C5H7N2O3PZn [P21/c] by r2SCAN+rVV10 → ΔEf -0.62 eV/atom
Cl5FePb [C2/c] by r2SCAN+U+rVV10 shifted to the HSE06 gap → calculated excess of the optical onset over the energy gap 0.06 eV, E_onset (direct absorption, α = 10/μm) 3.61 eV, linear absorption coefficient (direct transitions, 589 nm) 2.9 per μm, ideal solar cell efficiency η (thickness L = 0.5 μm, direct absorption) 21.5 %
BaPtSr3 [Cmc21] by r2SCAN+rVV10 (remark: metallic, and in good metals electrons carry most of the heat) → B/G ratio 1.75, longitudinal speed of sound 2.53 km/s, speed of sound (transverse waves) 1.44 km/s, average acoustic velocity 1.60 km/s, Debye temp. 133 K, κL,min 0.23 W/m-K
HNdO11S3 [P21/c] by r²SCAN → Nd 5d orbital occupancy per atom 1.1, Nd 5d-band center vs. VBM (occupied states) -4.59 eV, H 1s orbital occupancy per atom 0.4, H 1s-band center vs. VBM (occupied states) -8.48 eV, S 3p orbital occupancy per atom 1.3, S 3p-band center vs. VBM (occupied states) -6.26 eV
BaAu2Bi2 [P4/nmm] by r2SCAN+rVV10 → colour parameter L* 77, CIELAB a* (+ red, − green) 1, yellowness (b*) 5, C* (CIELAB color) 6
MnSn3Te4 [Cmmm] by r2SCAN+rVV10 → DOS at EF 0.005 per eV per atom
Ba3Mo2O6N2 [R-3m] by r²SCAN → cell volume per atom 17.1 Å³/atom
MnO6RhSr2 [I4/m] by r2SCAN+U → unscreened Drude plasma energy 2.65 eV, lowest bare plasma energy over all polarisations 2.20 eV, lowest plasmon frequency 1.34 eV, spectral width of the transmission window above the plasmon 0.00 eV, absorptance averaged over the solar spectrum in the opaque limit 68 %, VLT (10 nm film) 56 %
K2Na3O6Os [C2/m] by r²SCAN → abs(m_spin) on Os (SOC) 0.36 μ_B
MnNi4 [I4/m] by r²SCAN → first-neighbor distance r(Ni–Ni) 2.44 Å, dNN(Mn–Ni) 2.50 Å
CoSiSm [P4/nmm] by r²SCAN → highest spin magnetic moment μ_spin in any atom-centred sphere with 4f moments left out 0.90 μ_B
YScGa3 [Cmcm] by r²SCAN → bare plasma frequency ωpl 2.98 eV, RMS Fermi velocity 4.02 ×10⁵ m/s, bulk resistivity × electron mean free path 24.5 ×10⁻¹⁶ Ω m², minimum plasma energy ħω_p 1.96 eV, maximum plasma frequency 3.71 eV, electrical resistivity times electron mean free path (ρ·λ) for transport along the best axis 16.1 ×10⁻¹⁶ Ω m²
LaFeRhP2 [I-4m2] by r²SCAN → cell volume per atom 17.4 Å³/atom
ClLuO [R-3m] by r2SCAN+rVV10 → EFG tensor eigenvalue Vzz for Lu 4.59 ×10²¹ V/m², electric field gradient asymmetry η at the lutetium nucleus 0.00, Lu quadrupolar coupling magnitude 387 MHz, Lu NQR frequency ν_NQR (highest line) 83.0 MHz, EFG tensor eigenvalue Vzz for O -1.63 ×10²¹ V/m², electric field gradient asymmetry η at the oxygen nucleus 0.00
Cl6GeHf [P-31c] by HSE → calculated lowest direct bandgap 4.32 eV, calculated SOC-corrected band gap 4.23 eV, calculated minimum direct band gap with spin-orbit coupling 4.25 eV
La2Au2As3 [C2/m] by r²SCAN → first-neighbor distance r(As–As) 2.46 Å, dNN(Au–As) 2.57 Å, dNN(La–As) 3.04 Å